Calculated properties

- monoclinic Ag₂F₂GeO₂ (C2/m): DFT-r2SCAN mean Bader basin volume (Ag) 16.9 Å³, mean Bader basin volume (Ge) 6.0 Å³, mean Bader basin volume (O) 11.4 Å³, mean Bader basin volume (F) 11.2 Å³
- Sc4Co3Pt (Pmmm): DFT-r2SCAN mean Bader basin volume (Sc) 10.6 Å³, mean Bader basin volume (Co) 20.3 Å³, mean Bader basin volume (Pt) 25.8 Å³
- MnCuAu4 (C2/m): DFT-r2SCAN mean Bader basin volume (Mn) 10.8 Å³, mean Bader basin volume (Cu) 11.5 Å³, mean Bader basin volume (Au) 18.8 Å³
- monoclinic Bi₂K₃O₁₂V₃ (C2/c): DFT-r2SCAN mean Bader basin volume (K) 19.4 Å³, mean Bader basin volume (Bi) 18.5 Å³, mean Bader basin volume (V) 7.6 Å³, mean Bader basin volume (O) 16.5 Å³
- La2Pd12P7 (P-3): DFT-r2SCAN mean Bader basin volume (La) 20.1 Å³, mean Bader basin volume (Pd) 16.0 Å³, mean Bader basin volume (P) 15.1 Å³
- tetragonal Pt₇Sb₂Y (I4/mmm): DFT-r2SCAN mean Bader basin volume (Y) 12.1 Å³, mean Bader basin volume (Pt) 20.0 Å³, mean Bader basin volume (Sb) 16.6 Å³
- hexagonal BiC₂GaZr₄ (P6̄m2): DFT-r2SCAN mean Bader basin volume (Zr) 14.3 Å³, mean Bader basin volume (Ga) 25.8 Å³, mean Bader basin volume (C) 15.1 Å³, mean Bader basin volume (Bi) 29.8 Å³
- monoclinic BaO₆SeW (P2₁/c): DFT-r2SCAN mean Bader basin volume (Ba) 24.2 Å³, mean Bader basin volume (W) 9.3 Å³, mean Bader basin volume (Se) 14.6 Å³, mean Bader basin volume (O) 14.3 Å³
- orthorhombic C₂PtTa₄ (Cmcm): DFT-r2SCAN mean Bader basin volume (Ta) 13.0 Å³, mean Bader basin volume (Pt) 22.6 Å³, mean Bader basin volume (C) 11.8 Å³
- Cs2KPa2O7 (I4/mmm): DFT-r2SCAN mean Bader basin volume (Cs) 34.2 Å³, mean Bader basin volume (K) 18.9 Å³, mean Bader basin volume (Pa) 15.5 Å³, mean Bader basin volume (O) 16.0 Å³
- orthorhombic Mg₆Ni₂Rh (Immm): DFT-r2SCAN mean Bader basin volume (Mg) 7.2 Å³, mean Bader basin volume (Ni) 31.3 Å³, mean Bader basin volume (Rh) 46.3 Å³
- Mg(BF4)2 (C2/c): r2SCAN+rVV10 mean Bader basin volume (Mg) 4.7 Å³, mean Bader basin volume (B) 1.0 Å³, mean Bader basin volume (F) 14.7 Å³
- monoclinic C₁₁H₁₄BrKN₄O₂Pt (C2/m): r2SCAN+rVV10 mean Bader basin volume (Br) 46.0 Å³
- orthorhombic Al₂InSc₂ (Cmmm): DFT-r2SCAN mean Bader basin volume (Sc) 12.9 Å³, mean Bader basin volume (In) 30.7 Å³, mean Bader basin volume (Al) 21.4 Å³
- tetragonal Bi₅In₄Sr₅ (P4nc): r2SCAN+rVV10 mean Bader basin volume (Sr) 21.8 Å³, mean Bader basin volume (In) 29.3 Å³, mean Bader basin volume (Bi) 47.8 Å³
- orthorhombic P₃PuTh₂ (Immm): DFT-r2SCAN mean Bader basin volume (Th) 22.5 Å³, mean Bader basin volume (Pu) 21.4 Å³, mean Bader basin volume (P) 27.5 Å³
- HgNpSnCl6 (P312): r2SCAN+rVV10 mean Bader basin volume (Hg) 44.3 Å³, mean Bader basin volume (Np) 18.6 Å³, mean Bader basin volume (Sn) 22.5 Å³, mean Bader basin volume (Cl) 34.1 Å³
- Li2SrPaF8 (I-4): DFT-r2SCAN mean Bader basin volume (Li) 3.1 Å³, mean Bader basin volume (Sr) 15.9 Å³, mean Bader basin volume (Pa) 16.1 Å³, mean Bader basin volume (F) 15.2 Å³
- hexagonal Cr₃Ge₂Zr (P6₃/mmc): DFT-r2SCAN mean Bader basin volume (Zr) 15.4 Å³, mean Bader basin volume (Cr) 12.5 Å³, mean Bader basin volume (Ge) 20.5 Å³
- cubic Ru₂VZr (Fm3̄m): DFT-r2SCAN mean Bader basin volume (Zr) 12.1 Å³, mean Bader basin volume (V) 10.6 Å³, mean Bader basin volume (Ru) 19.5 Å³
- cubic AgPd₆Pt (Fm3̄m): DFT-r2SCAN mean Bader basin volume (Pd) 15.0 Å³, mean Bader basin volume (Pt) 17.3 Å³, mean Bader basin volume (Ag) 14.5 Å³
- Y5Ge2O12 (C2/m): DFT-r2SCAN mean Bader basin volume (Y) 12.4 Å³, mean Bader basin volume (Ge) 6.1 Å³, mean Bader basin volume (O) 13.9 Å³
- Tl3Ba2NpTe6 (C2/m): r2SCAN+rVV10 mean Bader basin volume (Tl) 32.8 Å³, mean Bader basin volume (Ba) 29.3 Å³, mean Bader basin volume (Np) 22.7 Å³, mean Bader basin volume (Te) 46.6 Å³
- Y5CuAg4 (P4/mmm): DFT-r2SCAN mean Bader basin volume (Y) 17.1 Å³, mean Bader basin volume (Cu) 26.3 Å³, mean Bader basin volume (Ag) 30.1 Å³